{"compound": "SrYPt10", "space_group": "Pmmm", "method": "r²SCAN", "reflectivity at 450 nm [%]": 59, "reflectivity at 550 nm [%]": 65, "reflectivity at 633 nm [%]": 66, "reflectivity at 650 nm [%]": 66}
{"compound": "Pt₄Ni₄V", "space_group": "I4/mmm", "method": "r²SCAN", "reflectivity at 450 nm [%]": 71, "reflectivity at 550 nm [%]": 72, "reflectivity at 633 nm [%]": 70, "reflectivity at 650 nm [%]": 70}
{"compound": "CuLa₃N", "space_group": "Pnma", "method": "r²SCAN", "reflectivity at 450 nm [%]": 40, "reflectivity at 550 nm [%]": 53, "reflectivity at 633 nm [%]": 58, "reflectivity at 650 nm [%]": 59}
{"compound": "Al₂In₃Hf₃", "space_group": "P-62m", "method": "r²SCAN", "reflectivity at 450 nm [%]": 53, "reflectivity at 550 nm [%]": 51, "reflectivity at 633 nm [%]": 52, "reflectivity at 650 nm [%]": 52}
{"compound": "SrLaB12", "space_group": "P4/mmm", "method": "r²SCAN", "reflectivity at 450 nm [%]": 29, "reflectivity at 550 nm [%]": 26, "reflectivity at 633 nm [%]": 18, "reflectivity at 650 nm [%]": 16}
{"compound": "AgPt₁₂Sb₃", "space_group": "P4/mmm", "method": "r²SCAN", "reflectivity at 450 nm [%]": 62, "reflectivity at 550 nm [%]": 61, "reflectivity at 633 nm [%]": 60, "reflectivity at 650 nm [%]": 60}
{"compound": "CdLiK₂F₆", "space_group": "Fm-3m", "method": "r²SCAN", "reflectivity at 450 nm [%]": 8, "reflectivity at 550 nm [%]": 7, "reflectivity at 633 nm [%]": 2, "reflectivity at 650 nm [%]": 1}
{"compound": "IrAgBr₆", "space_group": "C2/m", "method": "r2SCAN+rVV10", "reflectivity at 450 nm [%]": 14, "reflectivity at 550 nm [%]": 12, "reflectivity at 633 nm [%]": 10, "reflectivity at 650 nm [%]": 11}
{"compound": "Zn₂Pd₃Sc₃", "space_group": "P6₃/mcm", "method": "r²SCAN", "reflectivity at 450 nm [%]": 42, "reflectivity at 550 nm [%]": 56, "reflectivity at 633 nm [%]": 63, "reflectivity at 650 nm [%]": 65}
{"compound": "Nb5Mo4Co", "space_group": "P4/mmm", "method": "r²SCAN", "reflectivity at 450 nm [%]": 56, "reflectivity at 550 nm [%]": 56, "reflectivity at 633 nm [%]": 61, "reflectivity at 650 nm [%]": 61}
{"compound": "InLaBa", "space_group": "P4/nmm", "method": "r²SCAN", "reflectivity at 450 nm [%]": 56, "reflectivity at 550 nm [%]": 52, "reflectivity at 633 nm [%]": 50, "reflectivity at 650 nm [%]": 50}
{"compound": "Zn₄Cu₈La", "space_group": "I4/mmm", "method": "r²SCAN", "reflectivity at 450 nm [%]": 57, "reflectivity at 550 nm [%]": 64, "reflectivity at 633 nm [%]": 74, "reflectivity at 650 nm [%]": 75}